## Zr2WAl in P4/mmm, on the lattice of Ti2WAl
r2SCAN results
elastic constant C13: 190.9 GPa
elastic constant C33: 304.6 GPa
elastic constant C44: 99.43 GPa
Poisson's ratio (Hill average): 0.342
longitudinal speed of sound in a polycrystal: 5.914 km/s
transverse speed of sound in a polycrystal: 2.898 km/s

## Pd₃Al in #139
r²SCAN-L results
volume: 14.8 Å³/atom

## Ag₂ZnSiTe₄ in #121
MACE-MPA-0 (machine-learned potential) results
volume: 31.1 Å³/atom

## BaPbO₂ in #123
HSE06 results
computed band gap: 1.24 eV

## Sc4RhAu2Ga in R-3m, at 6 GPa
PBEsol results
volume: 17.3 Å³/atom

## Fe₃Sn in #194, using the Fe₃Ga cell parameters
PBEsol+DMFT results
largest lasting moment of a d shell in the paramagnet: 1.205 μB
largest instantaneous moment of a d shell: 2.018 μB
mass enhancement of the quasiparticles: 3.118

## Ca₂PdH₄ in #139
evGW0@r²SCAN results
computed band gap: 0.26 eV

## NaBaTiBiO₆ in #216
mBJ results
remark: doubtful
hole mass (harmonic mean over directions): 1.641 m_e

## barium titanium sulfide in #99
PBEsol+DMFT results
largest lasting moment of a d shell in the paramagnet: 0.000 μB
largest instantaneous moment of a d shell: 1.471 μB

## C₈H₈O₂Te₂ in #2, 3 GPa
r²SCAN+D3(BJ)-ATM+SOC results
density of states within about 0.4 eV of the Fermi level: 0.086 states/eV per atom

## C₁₄H₈CuN₆O₂ in #2, 3 GPa
r2SCAN results
net moment: 0.03 μB/atom

## Mg₃NbAu₄ in #123
SCAN results
computed band gap: 0.00 eV

## In₄Al₃P₄As₃ in #160
r2SCAN results
lattice constant a: 4.103 Å
lattice constant c: 70.44 Å
density: 4.312 g/cm³
mean distance to the nearest neighbour: 2.459 Å
shortest distance from In to its first shell of neighbours: 2.533 Å
longest distance from In to its first shell of neighbours: 2.645 Å

## Pb₃TaTi₂O₉ in #164
r2SCAN results
density: 9.113 g/cm³
mean distance to the nearest neighbour: 2.140 Å
lattice constant a: 5.631 Å
lattice constant c: 6.916 Å
mean distance from the Pb site to its 12 nearest neighbours: 2.820 Å

## KBa₂O₆I in #148, ε_[11-20] = +1.6%, uniaxial
r2SCAN results
volume: 16.3 Å³/atom

## LiNbCoAl in F-43m, -2.4% uniaxial strain along [110], other dimensions held
HSE06 results
onset of strong absorption (10 per μm): 1.782 eV
reflectance at 589 nm: 55.02 %
refractive index at 589 nm: 6.350
extinction coefficient at 589 nm: 1.563
refractive index at 193 nm: 1.684
extinction coefficient at 193 nm: 2.144